First-principles data

With HSE06, we obtain for Al3PAsSb [#8] (applied [010]–[001] shear of +2.25%) (remark: without LO-TO splitting) a highest phonon wavenumber at q = 0 (without LO–TO splitting) of 424 cm^-1.